{"compound": "Zr3AsN", "space_group": "Cmcm, #63", "method": "r2SCAN", "interband ε2 at 3 eV": 10, "interband ε2 at 5 eV": 8.9}